According to HSE03, the (010) surface plane of Al3Ag3Co2 [Cm] (5.7 Å thick film) has a magnetic moment of 0.4 μB/atom.

According to hybrid DFT (HSE06), the (11-20) surface plane of Mo2Ta2CN [P-3m1] (9.3 Å thick film) has a calculated band gap of 0.0 eV.

At the DFT-PBEsol level, a (10-10) film of Mg3Sc3Pd2Au (about 12 Å thick (on the ordered crystal's own axes)) shows a density of states within about 0.2 eV of the Fermi level of 0.877 states/eV per atom.

According to DFT-PBEsol, Hf3O [P6_322] has a formation energy of -1.4 eV/atom.

According to N12, Co3Rh [P4/mmm] (remark: without LO-TO splitting) has a highest zone-center phonon of 235 cm-1.

According to hybrid DFT (HSE06), NiPd2Co2 [R3m] (remark: doubtful: the run may have ended in a false, metastable or unconverged electronic or spin state) has a magnetic moment of 1.1 μB/atom.

At the hybrid DFT (HSE06) level, the (110) surface plane of IrFeRuSi [F-43m] (6.2 Å thick film) shows a magnetic moment of 1.1 μB/atom.

At the rVV10 level, a sheet of AlB2N3 [P63/mcm] (5 layers) shows an electron affinity of 2.3 eV.

At the SCAN+rVV10 level, Al [R-3m] shows a density of states within about 0.2 eV of the Fermi level of 0.395 states/eV per atom and a mean Fermi velocity of 12.85 10⁵ m/s.

At the hybrid DFT (HSE06) level, the (110) surface plane of Ga2GeTe [I-42d] (12.6 Å thick film) shows a calculated band gap of 1.1 eV.

At the DFT-PBEsol level, the (11-20) surface plane of CaSrNF [R3m] (9.0 Å thick film) shows a surface energy of 1.1 J/m2.

According to hybrid DFT (HSE06), a neutral Te vacancy (site 6 of 6) in BeHg2Te3 [P3m1] (36-atom cell, from the pure elements) (remark: doubtful: it includes the strain energy of another functional's geometry) has a formation energy of 1.2 eV.

According to DFT (r2SCAN), As substituting for Se (As_Se) (next to 3 Cu and 1 Nb) in NbTaCu6Se8 [F-43m] (with 3.12% arsenic) has a lattice constant a of 11.33 Å, a mean distance from the doped site to its 4 nearest neighbours of 2.425 Å and a change in volume per atom of 0.059 %.

According to GAM, Al2Pd6Pt3Ni5 [C2] (remark: doubtful) has a density of states within about 0.4 eV of the Fermi level of 1.098 states/eV per atom.

According to hybrid DFT (HSE06), S substituting for Se (S_Se) in a sheet of Mg2SeI2 (1 of 7 replaced) has a substitution energy of -0.1 eV.

At the optB88-vdW level, I substituting for Te (I_Te) in NaCl-type GaTe (1 of 16 replaced) (remark: doubtful: it includes the strain energy of another functional's geometry) shows a substitution energy of -0.4 eV.

According to DFT (r2SCAN), F substituting for O (F_O) (4-fold site) in In2Ag2GeO6 [C2/m] (1 of 18 replaced) has a lattice constant a of 5.453 Å, a lattice constant b of 9.532 Å, a lattice constant c of 6.192 Å, a mean distance from the doped site to its 4 nearest neighbours of 2.362 Å and a change in volume per atom of 0.344 %.

According to r2SCAN+rVV10, CoTeBr [R3m] has a shear modulus (Hill average) of 19.44 GPa, a Young's modulus (Hill average) of 49.07 GPa, an elastic constant C11 of 116.3 GPa, an elastic constant C12 of 36.73 GPa, an elastic constant C13 of 10.76 GPa and an elastic constant C33 of 31.43 GPa.

According to optB88-vdW, Zr3HfSe6Te2 [P3m1] has a density of states within about 0.4 eV of the Fermi level of 0.231 states/eV per atom.

At the DFT-PBEsol level, neutral antisite Se on the Pb sublattice (Se_Pb) (next to 5 Se and 1 Te) in Sn2Pb6Se3Te5 [Amm2] (32-atom supercell, referenced to the pure elements) shows a formation energy of 2.2 eV.

At the DFT-PBEsol level, PbMgSSe [P-6m2] shows a lowest optical phonon at the zone centre (negative if imaginary) of 37.47 cm⁻¹.

According to r2SCAN+D3(BJ)-ATM, the (100) surface plane of Ag2NaAsO4 [I-42m] (12.3 Å thick film) has an electron affinity of 5.2 eV.

According to hybrid DFT (HSE06), the (11-20) surface plane of Ga4NiCo2Ir [R-3m] (10.3 Å thick film) has a calculated band gap of 0.0 eV.

At the DFT-PBEsol level, Ir3CoRh4Mn4Si4 [P-43m] shows a volume of 13 Å³/atom.